Simulation summary

Formula & Symmetry & Case & Functional & Remark & Result \\
\hline
MFM capacitor at 0 V (ferroelectric: tetragonal P4mm PbTiO$_3$ (001), both electrodes: Cr (001)) & - & 16 cation planes thick, ending in TiO2 below and PbO above, bcc Cr strained to fit the film, abrupt single-domain model, polarized away from the top interface & HSE06 band edges on the r2SCAN+rVV10 line-up & this method missed its lab check; sensitive to the k-mesh; carriers spilled into the film in r2SCAN+rVV10, so barriers and fields reflect a pinned band edge, not the interface & φ$_{Bn}$ at the interface where P points from the electrode into the film 0.37 eV; electron barrier Φ$_e$ at the interface with positive bound polarization charge 0.30 eV; hole barrier height for polarization directed away from the interface 2.55 eV; hole barrier height for polarization directed toward the interface 2.62 eV \\
β-phase Si$_3$N$_4$ (0001) surface with areal densities of 6.0 NH$_2$/nm² and 6.0 NH/nm² & - & band of the N-H stretch of weakly hydrogen-bonded NH bonded to two Si (2 modes per cell) at the reacting site before the step Ru(dmbd)(CO)3 → Ru(dmbd)(CO)2* + CO (dmbd = 2,3-dimethylbutadiene), cell area 1.5 nm² & r2SCAN+rVV10 & such values missed their lab check in r2SCAN+rVV10 & intensity-weighted average harmonic wavenumber 3394 1/cm; harmonic frequency of the deuterated isotopologue (D replacing H) 2479 1/cm \\
Ni$_2$Si (dinickel silicide) & Pnma & Fe substitutional on Si, element-rich limits at μ$_i$ = μ$_i$(pure element) or where a vacancy formation energy reaches zero, other compounds neglected & RPBE on r2SCAN geometries & not checked against measurements & solution energy of Fe under Ni-rich conditions, relative to bulk Fe 0.02 eV; solution energy of Fe under Si-rich conditions, relative to bulk Fe 1.56 eV \\
monoclinic HfO2 & P21/c & Lu on Hf's site next to W on Hf's site, in its lowest form at each charge & DD-r2SCAN & not checked against measurements & P$_{min}$ (q = +1, E$_F$ at VBM), lowest principal value of the elastic dipole tensor P$_{ij}$ (P > 0 for expansion) -4.0 eV; median eigenvalue of P$_{ij}$ for q = +1 and E$_F$ = E$_v$ (positive = lattice expansion) -1.4 eV; P$_{max}$(q = +1, E$_F$ = E$_{VBM}$), largest eigenvalue of the elastic dipole tensor (positive = expansion) 1.2 eV \\
amorphous SiO$_2$ with 4.1 OH groups per square nanometer & - & reaction O-H* + O-SiF3* → (O)2SiF2* + HF (later ligand exchange; following O-H* + SiF4 → O-SiF3* + HF; the grafted Si is bonded to one O of the surface), 1.45 nm² surface cell & HSE06-D3(BJ)//r2SCAN+rVV10 & r2SCAN+rVV10 missed its lab check on barriers; a higher saddle may lie on the way; one patch of a glass that a learned potential made & activation barrier 0.97 eV; reverse activation energy from the adsorbed products 0.57 eV \\
*PF$_2$ → *PF + *F on Mo$_5$Si$_3$(110) (Si-terminated) & - & - & rev-vdW-DF2 & not checked against measurements & ΔE$_{rxn}$ (species adsorbed separately) -0.03 eV \\
NH$_3$-assisted hydrolysis of the Si–Si bond in the silicon cluster model SiH$_2$F-SiH$_3$ in aqueous solution & - & with 3 extra explicit water molecules and 1 M etchant, via an associative route & LC-ωPBE-D3(BJ)/SMD//B3LYP-D4 & this method missed its lab check; the change with temperature is unreliable & log10 of the per-bond transition state theory rate in s⁻¹ at 80 °C in 1 M etchant 3.6 \\
gaseous GaH(OMe)2 & - & name: hydridodimethoxogallium & G0W0@ωB97X-D3(BJ)//ωB97X-D3(BJ) & not checked against measurements & BE of occupied level 2 (levels counted from the highest, degeneracies grouped) 10.7 eV; BE of occupied level 3 (levels counted from the highest, degeneracies grouped) 10.9 eV; BE of occupied level 4 (levels counted from the highest, degeneracies grouped) 11.2 eV; BE of occupied level 5 (levels counted from the highest, degeneracies grouped) 13.2 eV; BE of occupied level 6 (levels counted from the highest, degeneracies grouped) 14.6 eV; BE of occupied level 7 (levels counted from the highest, degeneracies grouped) 15.0 eV \\